At the DFT (r2SCAN) level, a (100)-oriented surface of Co2Pd2Ni3 in Imm2 (5.1 Å film) shows a mean nearest-neighbor separation of 2.413 Å, a slab thickness d between the centres of the outermost atoms of 4.053 Å and a shortest interatomic distance d_min of 2.360 Å. According to HSE06+D3, a two-dimensional crystal of GaGeSe in R-3m (2 layers) has a mean nearest-neighbor separation of 2.442 Å, a thickness between the outermost atoms of 19.31 Å and an average layer-to-layer distance of 11.38 Å. According to DFT (r2SCAN), a (11-20)-oriented surface of B5P2AsSb2 in R3m (3.4 Å film) has a mean nearest-neighbor separation of 1.950 Å, a slab thickness d between the centres of the outermost atoms of 2.505 Å and a shortest interatomic distance d_min of 1.830 Å. According to hybrid DFT (HSE06), a (100)-oriented surface of Sr2Cu2ZnO2S2 in I4/mmm (6.0 Å film) has a mean nearest-neighbor separation of 2.245 Å, a slab thickness d between the centres of the outermost atoms of 4.320 Å and a shortest interatomic distance d_min of 2.002 Å. According to hybrid DFT (HSE06), the (001) surface of CuMnBiSe3 in P21/m (16.5 Å film) (remark: not the ground state) has a mean nearest-neighbor separation of 2.603 Å, a slab thickness d between the centres of the outermost atoms of 14.80 Å and a shortest interatomic distance d_min of 2.438 Å. At the DFT-PBEsol level, a (100) film of CaRuCuSi2 (about 8 Å thick, with Mg for the outermost Ca) shows a mean nearest-neighbor separation of 2.438 Å, a thickness between the outermost atoms of 6.101 Å and a shortest interatomic distance between a substituted site and the remainder of the film of 2.843 Å. At the DFT (r2SCAN) level, a (100)-oriented surface of RhCo2Pt in I-4m2 (5.5 Å film) shows a mean nearest-neighbor separation of 2.575 Å, a slab thickness d between the centres of the outermost atoms of 3.757 Å and a shortest interatomic distance d_min of 2.557 Å. According to HSE06+D3, a two-dimensional crystal of WMo2Se3Te3 in Cm (1 layer) has a mean nearest-neighbor separation of 2.573 Å, a thickness between the outermost atoms of 3.792 Å, an a of 3.378 Å and a b-axis lattice constant of 17.49 Å. At the DFT (r2SCAN) level, a (010)-oriented surface of Ni2GaS3 in Cc (5.4 Å film) shows a mean nearest-neighbor separation of 2.199 Å, a slab thickness d between the centres of the outermost atoms of 4.175 Å and a shortest interatomic distance d_min of 2.138 Å. At the DFT (r2SCAN) level, a (100)-oriented surface of SrPdSi3 in I4mm (8.5 Å film) shows a mean nearest-neighbor separation of 2.584 Å, a slab thickness d between the centres of the outermost atoms of 6.548 Å and a shortest interatomic distance d_min of 2.348 Å. According to DFT (r2SCAN), the (100) surface of Zr2PdSi2 in Immm (3.8 Å film) has a mean nearest-neighbor separation of 2.520 Å, a slab thickness d between the centres of the outermost atoms of 2.226 Å and a shortest interatomic distance d_min of 2.421 Å. According to DFT (r2SCAN), a (110)-oriented surface of MgMo4Ir5 in P4/mmm (7.8 Å film) has a mean nearest-neighbor separation of 2.625 Å, a slab thickness d between the centres of the outermost atoms of 6.832 Å and a shortest interatomic distance d_min of 2.574 Å.